Computed values

Compound; Symmetry; Case; Functional; Remark; Result
CaAgGe2; Pnma; (010) surface, 10.8 Å film; LDA; doubtful: it includes the strain energy of another functional's geometry; surface energy 1.1 J m-2
LiTiFePt; F-43m; (110) slab, slab thickness = 8.3 Å; PBEsol; -; "average nearest-neighbor distance 2.492 Å; film thickness t from the outermost nuclear positions 8.314 Å; smallest interatomic separation 2.304 Å"
A15-type V3Ge; -; Sn atom occupying a vanadium lattice site (Sn(V)), sublattice concentration 1/24; OFR2; doubtful: it includes the strain energy of another functional's geometry; substitution energy E_sub 1.3 eV
B5P2AsSb2; R3m; Bi atom occupying a Sb lattice site (Bi(Sb)) (site 2 of 2), sublattice concentration 1/6; LAK; doubtful: it includes the strain energy of another functional's geometry; substitution energy E_sub 1.6 eV